Calculated properties

According to HSE06 on r2SCAN geometries, an O atom (bonded to 3 Ga; 3.09 Å from the defect) at interstitial H (charge +1; as a hydroxyl; nearest metals Ga at 2.3 Å, Ga at 2.7 Å, In at 2.7 Å, Ga at 2.8 Å and Ga at 2.9 Å) in amorphous In-Ga oxide (In:Ga = 1:2) (remark: such values missed their lab check; a learned potential made the glass; includes a lasting rearrangement of the glass) has a nuclear quadrupole coupling constant C_Q of ¹⁷O of 5.98 MHz. According to r2SCAN meta-GGA, an O atom (bonded to 2 In, 1 Ga and 1 Zn; 3.56 Å from the defect) at an O vacancy (charge +2; the missing O was bonded to 4 In; nearest metals In at 2.3 Å, In at 2.4 Å, In at 2.5 Å, In at 2.6 Å and Ga at 3.5 Å) in amorphous multicomponent oxide with In, Ga and Zn cations in a mole ratio of 3:1:2 (remark: such values missed their lab check; a learned potential made the glass) has a nuclear quadrupole coupling constant C_Q of ¹⁷O of 2.89 MHz and a quadrupolar asymmetry of 0.56. According to HSE06 on r2SCAN geometries, an O atom (bonded to 2 Ga and 1 Zn; 3.83 Å from the defect) at interstitial H (charge +1; as a hydroxyl; nearest metals Ga at 2.5 Å, Ga at 2.6 Å, Ga at 3.1 Å, Ga at 3.4 Å and Ga at 3.5 Å) in amorphous Ga-Zn-O with Ga:Zn = 5:1 (remark: such values missed their lab check; a learned potential made the glass) has a nuclear quadrupole coupling constant C_Q of ¹⁷O of 5.38 MHz. According to LAK on r2SCAN geometries, an O atom (bonded to 1 In and 3 Zn; 2.77 Å from the defect) at interstitial H (charge +1; as a hydroxyl; nearest metals In at 2.6 Å, In at 2.6 Å, In at 2.7 Å, Zn at 2.8 Å and Zn at 2.9 Å) in amorphous In-Zn-O with In:Zn = 2:1 (remark: such values missed their lab check; a learned potential made the glass) has a nuclear quadrupole coupling constant C_Q of ¹⁷O of 2.18 MHz. At the HSE06 on r2SCAN geometries level, an O atom (bonded to 4 Zn; 2.99 Å from the defect) at interstitial H (charge -1; as H on metal; nearest metals Zn at 1.7 Å, In at 1.9 Å, Zn at 2.7 Å, Zn at 2.8 Å and Zn at 3.0 Å) in amorphous In-Zn-O with In:Zn = 1:5 (remark: such values missed their lab check; a learned potential made the glass; usually not the lowest form at this charge; includes a lasting rearrangement of the glass) shows a nuclear quadrupole coupling constant C_Q of ¹⁷O of 2.76 MHz. According to LAK on r2SCAN geometries, an O atom (bonded to 4 Zn; 2.65 Å from the defect) at interstitial H (charge -1; as H on metal; nearest metals Zn at 1.9 Å, In at 1.9 Å, Zn at 2.2 Å, Zn at 2.5 Å and Zn at 3.2 Å) in amorphous multicomponent oxide with In, Ga and Zn cations in a mole ratio of 1:1:4 (remark: such values missed their lab check; a learned potential made the glass; usually not the lowest form at this charge; includes a lasting rearrangement of the glass) has a nuclear quadrupole coupling constant C_Q of ¹⁷O of 1.52 MHz. At the LAK on r2SCAN geometries level, an O atom (bonded to 4 In; 1.92 Å from the defect) at interstitial H (charge +1; as a hydroxyl; nearest metals In at 2.6 Å, In at 2.7 Å, In at 2.8 Å, In at 2.9 Å and In at 2.9 Å) in amorphous-phase In2O3 (remark: such values missed their lab check; a learned potential made the glass) shows a nuclear quadrupole coupling constant C_Q of ¹⁷O of -1.95 MHz. At the LAK on r2SCAN geometries level, an O atom (bonded to 3 Ga; 2.94 Å from the defect) at interstitial H (charge -1; as a hydroxyl; nearest metals Ga at 2.4 Å, Ga at 2.5 Å, Ga at 2.7 Å, Ga at 2.9 Å and Ga at 3.2 Å) in amorphous-phase Ga2O3 (remark: such values missed their lab check; a learned potential made the glass; metals trap two of the electrons; includes a lasting rearrangement of the glass) shows a nuclear quadrupole coupling constant C_Q of ¹⁷O of 5.77 MHz. At the HSE06 on r2SCAN geometries level, an O atom (bonded to 1 Ga and 3 Zn; 2.94 Å from the defect) at an O vacancy with one H 2.2 Å away (charge -1; as H on metal; the missing O was bonded to 1 In, 1 Ga and 1 Zn; the metals nearest to the vacant site are In at 1.6 Å, Ga at 1.7 Å, Zn at 2.5 Å, Zn at 2.7 Å and Ga at 3.7 Å) in amorphous-phase InGaZnO4 (remark: such values missed their lab check; a learned potential made the glass; metals trap two of the electrons, and in HSE06 such forms are almost never as stable as charge +1) shows a nuclear quadrupole coupling constant C_Q of ¹⁷O of -2.28 MHz. According to HSE06 on r2SCAN geometries, an O atom (bonded to 1 In and 2 Zn; to 1 In, 1 Ga and 2 Zn without the defect; 2.81 Å from the defect) at an O vacancy holding one H (charge -1; as H on metal; the missing O was bonded to 1 In, 1 Ga and 1 Zn; nearest metals Ga at 1.8 Å, Zn at 2.5 Å, In at 2.6 Å, Zn at 3.0 Å and In at 3.5 Å) in amorphous multicomponent oxide with In, Ga and Zn cations in a mole ratio of 4:2:3 (remark: such values missed their lab check; a learned potential made the glass; it may ionize in a larger cell; metals trap two of the electrons, and in HSE06 such forms are almost never as stable as charge +1) has a nuclear quadrupole coupling constant C_Q of ¹⁷O of 4.03 MHz. At the r2SCAN meta-GGA level, an O atom (neighbours Ga at 1.85 Å (which has 4 O), Ga at 1.87 Å (3 O), Zn at 1.93 Å (4 O); 2.94 Å from the defect) at an O vacancy holding one H (charge -1; as H on metal; the missing O was bonded to 3 Ga; nearest metals Ga at 1.7 Å, Ga at 1.8 Å, Ga at 2.2 Å, Zn at 2.9 Å and Ga at 3.1 Å) in amorphous Ga-Zn-O with Ga:Zn = 2:1 (remark: such values missed their lab check; a learned potential made the glass; metals trap two of the electrons) shows a nuclear quadrupole coupling constant C_Q of ¹⁷O of 4.85 MHz and a quadrupolar asymmetry of 0.46. At the r2SCAN meta-GGA level, an O atom (bonded to 3 In and 1 Zn at 1.99 to 2.24 Å) in amorphous In-Zn-O with In:Zn = 1:1 (no defects, quench #5) (remark: such values missed their lab check; a learned potential made the glass) shows a nuclear quadrupole coupling constant C_Q of ¹⁷O of 3.89 MHz and a quadrupolar asymmetry of 0.82. According to r2SCAN meta-GGA, an O atom (bonded to 3 Ga; 3.17 Å from the defect) at interstitial H (charge +1; as a hydroxyl; nearest metals Ga at 2.3 Å, Ga at 2.6 Å, Ga at 2.8 Å, Ga at 2.8 Å and Ga at 2.8 Å) in amorphous In-Ga-O with In:Ga = 1:5 (remark: such values missed their lab check; a learned potential made the glass) has a nuclear quadrupole coupling constant C_Q of ¹⁷O of 5.66 MHz and a quadrupolar asymmetry of 0.02. According to HSE06 on r2SCAN geometries, an O atom (bonded to 4 In; 2.96 Å from the defect) at an O vacancy holding one H (charge +1; as H on metal; the missing O was bonded to 1 In and 2 Ga; nearest metals Ga at 1.8 Å, In at 1.9 Å, Ga at 2.8 Å, Ga at 3.3 Å and Ga at 3.4 Å) in amorphous In-Ga-Zn oxide (In:Ga:Zn = 2:3:1) (remark: such values missed their lab check; a learned potential made the glass) has a nuclear quadrupole coupling constant C_Q of ¹⁷O of 1.75 MHz. According to r2SCAN meta-GGA, an O atom (bonded to 1 Ga and 3 Zn; 3.44 Å from the defect) at interstitial H (charge -1; as a hydroxyl; nearest metals Zn at 2.4 Å, Zn at 2.4 Å, Ga at 2.5 Å, Zn at 2.9 Å and Zn at 3.1 Å) in amorphous Ga-Zn oxide (Ga:Zn = 1:2) (remark: such values missed their lab check; a learned potential made the glass; metals trap two of the electrons, and in HSE06 such forms are almost never as stable as charge +1; includes a lasting rearrangement of the glass; the sign means little, as η is near 1) has a nuclear quadrupole coupling constant C_Q of ¹⁷O of -2.54 MHz and a quadrupolar asymmetry of 0.99. According to HSE06 on r2SCAN geometries, an O atom (bonded to 1 Ga and 2 Zn; 2.50 Å from the defect) at an O vacancy (charge 0; the missing O was bonded to 2 Ga and 1 Zn; nearest metals Ga at 1.2 Å, Ga at 1.6 Å, Zn at 2.1 Å, Zn at 2.8 Å and Ga at 3.2 Å) in amorphous Ga-Zn-O with Ga:Zn = 1:1 (remark: such values missed their lab check; a learned potential made the glass; the sign means little, as η is near 1) has a nuclear quadrupole coupling constant C_Q of ¹⁷O of 4.56 MHz. According to HSE06 on r2SCAN geometries, an O atom (bonded to 3 In and 1 Ga; 3.82 Å from the defect) at interstitial H (charge -1; as H on metal; nearest metals In at 1.8 Å, Ga at 1.9 Å, Zn at 2.5 Å, Zn at 3.2 Å and In at 3.3 Å) in amorphous multicomponent oxide with In, Ga and Zn cations in a mole ratio of 2:1:3 (remark: such values missed their lab check; a learned potential made the glass; usually not the lowest form at this charge; includes a lasting rearrangement of the glass) has a nuclear quadrupole coupling constant C_Q of ¹⁷O of 2.68 MHz. At the r2SCAN meta-GGA level, an O atom (bonded to 2 In and 2 Zn; 3.03 Å from the defect) at an O vacancy holding one H (charge -1; as H on metal; the missing O was bonded to 3 In and 1 Zn; nearest metals Zn at 1.7 Å, In at 1.9 Å, In at 2.7 Å, Zn at 3.1 Å and In at 3.2 Å) in amorphous multicomponent oxide with In, Ga and Zn cations in a mole ratio of 5:1:6 (remark: such values missed their lab check; a learned potential made the glass; metals trap two of the electrons, and in HSE06 such forms are almost never as stable as charge +1) shows a nuclear quadrupole coupling constant C_Q of ¹⁷O of -2.85 MHz and a quadrupolar asymmetry of 0.59. According to HSE06 on r2SCAN geometries, an O atom (bonded to 1 In and 2 Ga; 3.38 Å from the defect) at interstitial H (charge -1; as H on metal; nearest metals Ga at 1.8 Å, In at 2.1 Å, In at 2.3 Å, In at 3.0 Å and Ga at 3.3 Å) in amorphous In-Ga oxide (In:Ga = 1:1) (remark: such values missed their lab check; a learned potential made the glass; usually not the lowest form at this charge) has a nuclear quadrupole coupling constant C_Q of ¹⁷O of 3.34 MHz. At the r2SCAN meta-GGA level, an O atom (bonded to 3 In; 3.81 Å from the defect) at an O vacancy with one H 4.1 Å away (charge +1; as H on metal; the missing O was bonded to 4 In; the metals nearest to the vacant site are In at 2.2 Å, In at 2.3 Å, In at 2.5 Å, In at 2.7 Å and Zn at 2.9 Å) in amorphous In-Zn-O with In:Zn = 5:1 (remark: such values missed their lab check; a learned potential made the glass) shows a nuclear quadrupole coupling constant C_Q of ¹⁷O of 5.43 MHz and a quadrupolar asymmetry of 0.35. At the LAK on r2SCAN geometries level, an O atom (bonded to 1 In, 1 Ga and 2 Zn; to 1 In, 1 Ga and 1 Zn without the defect; 2.37 Å from the defect) at an O vacancy holding one H (charge +1; as H on metal; the missing O was bonded to 2 In, 1 Ga and 1 Zn; nearest metals Ga at 1.8 Å, Zn at 2.3 Å, In at 2.6 Å, In at 2.9 Å and In at 3.1 Å) in amorphous multicomponent oxide with In, Ga and Zn cations in a mole ratio of 3:1:1 (remark: such values missed their lab check; a learned potential made the glass) shows a nuclear quadrupole coupling constant C_Q of ¹⁷O of 3.13 MHz. According to LAK on r2SCAN geometries, an O atom (bonded to 1 In, 1 Ga and 1 Zn; 2.40 Å from the defect) at interstitial H (charge +1; as a hydroxyl; nearest metals In at 2.6 Å, Zn at 2.7 Å, In at 2.8 Å, Zn at 2.9 Å and In at 3.0 Å) in amorphous multicomponent oxide with In, Ga and Zn cations in a mole ratio of 1:2:1 (remark: such values missed their lab check; a learned potential made the glass; the sign means little, as η is near 1) has a nuclear quadrupole coupling constant C_Q of ¹⁷O of -3.37 MHz. According to LAK on r2SCAN geometries, an O atom (neighbours Ga at 1.83 Å (which has 4 O), Zn at 1.90 Å (4 O), In at 2.18 Å (3 O); 2.27 Å from the defect) at an O vacancy holding one H (charge -1; as H on metal; the missing O was bonded to 1 In and 2 Ga; nearest metals Ga at 1.9 Å, Ga at 2.0 Å, In at 2.3 Å, In at 3.0 Å and Zn at 3.5 Å) in amorphous multicomponent oxide with In, Ga and Zn cations in a mole ratio of 2:1:1 (remark: such values missed their lab check; a learned potential made the glass; it may ionize in a larger cell; metals trap two of the electrons, and in HSE06 such forms are almost never as stable as charge +1; the sign means little, as η is near 1) has a nuclear quadrupole coupling constant C_Q of ¹⁷O of 3.27 MHz and a quadrupolar asymmetry of 0.93. According to HSE06 on r2SCAN geometries, an O atom (bonded to 3 In and 1 Zn; 3.06 Å from the defect) at an O vacancy holding two H (charge +2; as one H on metal and a hydroxyl; the missing O was bonded to 1 In, 1 Ga and 1 Zn; nearest metals Zn at 1.9 Å, Ga at 1.9 Å, In at 2.3 Å, Ga at 3.3 Å and In at 3.7 Å) in amorphous multicomponent oxide with In, Ga and Zn cations in a mole ratio of 3:2:1 (remark: such values missed their lab check; a learned potential made the glass; the sign means little, as η is near 1) has a nuclear quadrupole coupling constant C_Q of ¹⁷O of 2.05 MHz. At the r2SCAN meta-GGA level, an O atom (bonded to 1 In and 2 Zn; 2.84 Å from the defect) at an O vacancy holding one H (charge +1; as H on metal; the missing O was bonded to 2 In, 1 Ga and 1 Zn; nearest metals In at 2.0 Å, Zn at 2.1 Å, In at 2.4 Å, Ga at 3.0 Å and Ga at 3.3 Å) in amorphous multicomponent oxide with In, Ga and Zn cations in a mole ratio of 1:3:2 (remark: such values missed their lab check; a learned potential made the glass) shows a nuclear quadrupole coupling constant C_Q of ¹⁷O of 3.65 MHz and a quadrupolar asymmetry of 0.55. At the HSE06 on r2SCAN geometries level, an O atom (bonded to 3 In and 1 Ga; 3.83 Å from the defect) at interstitial H (charge +1; as a hydroxyl; nearest metals In at 2.4 Å, In at 2.6 Å, Ga at 2.8 Å, In at 2.8 Å and In at 3.0 Å) in amorphous In-Ga-O with In:Ga = 3:1 (remark: such values missed their lab check; a learned potential made the glass; includes a lasting rearrangement of the glass) shows a nuclear quadrupole coupling constant C_Q of ¹⁷O of 3.17 MHz. At the HSE06 on r2SCAN geometries level, an O atom (bonded to 4 In at 2.11 to 2.26 Å) in amorphous In-Ga-O with In:Ga = 2:1 (no defects, quench #8) (remark: such values missed their lab check; a learned potential made the glass) shows a nuclear quadrupole coupling constant C_Q of ¹⁷O of -2.56 MHz. According to r2SCAN meta-GGA, an O atom (bonded to 2 In and 2 Zn; to 2 In and 1 Zn without the defect; 3.96 Å from the defect) at an O vacancy holding two H (charge +2; as one H on metal and a hydroxyl; the missing O was bonded to 2 In and 2 Zn; nearest metals Zn at 1.9 Å, In at 2.2 Å, In at 2.5 Å, Zn at 2.6 Å and Ga at 3.3 Å) in amorphous In-Ga-Zn oxide (In:Ga:Zn = 1:1:2) (remark: such values missed their lab check; a learned potential made the glass) has a nuclear quadrupole coupling constant C_Q of ¹⁷O of 2.02 MHz and a quadrupolar asymmetry of 0.13. At the r2SCAN meta-GGA level, an O atom (bonded to 2 In and 1 Ga at 1.82 to 2.19 Å) in amorphous In-Ga-Zn oxide (In:Ga:Zn = 5:1:3) (defect-free, quenched sample 5) (remark: such values missed their lab check; a learned potential made the glass) shows a nuclear quadrupole coupling constant C_Q of ¹⁷O of 2.77 MHz and a quadrupolar asymmetry of 0.24. According to r2SCAN meta-GGA, an O atom (of a hydroxyl; neighbours Zn at 2.02 Å (which has 4 O), Zn at 2.06 Å (5 O), Zn at 2.06 Å (4 O); H at 0.975 Å; 0.97 Å from the defect) at interstitial H (charge +1; as a hydroxyl; nearest metals Zn at 2.4 Å, Zn at 2.4 Å, Zn at 2.5 Å, Zn at 2.6 Å and Zn at 2.8 Å) in amorphous Ga-Zn oxide (Ga:Zn = 1:5) (remark: such values missed their lab check; a learned potential made the glass; includes a lasting rearrangement of the glass) has a nuclear quadrupole coupling constant C_Q of ¹⁷O of -5.96 MHz and a quadrupolar asymmetry of 0.17. According to LAK on r2SCAN geometries, an O atom (bonded to 3 In and 1 Zn; 2.44 Å from the defect) at an O vacancy (charge 0; the missing O was bonded to 1 In and 3 Zn; nearest metals Zn at 1.5 Å, Zn at 1.7 Å, Zn at 1.8 Å, In at 2.8 Å and In at 2.9 Å) in amorphous In-Zn-O with In:Zn = 1:2 (remark: such values missed their lab check; a learned potential made the glass; the sign means little, as η is near 1) has a nuclear quadrupole coupling constant C_Q of ¹⁷O of 2.52 MHz. According to LAK on r2SCAN geometries, an O atom (bonded to 1 In and 2 Ga; 3.93 Å from the defect) at an O vacancy (charge 0; the missing O was bonded to 1 In, 1 Ga and 1 Zn; nearest metals Ga at 1.5 Å, In at 1.8 Å, Zn at 2.5 Å, Ga at 3.3 Å and Ga at 3.5 Å) in amorphous multicomponent oxide with In, Ga and Zn cations in a mole ratio of 1:4:1 (remark: such values missed their lab check; a learned potential made the glass) has a nuclear quadrupole coupling constant C_Q of ¹⁷O of 3.59 MHz.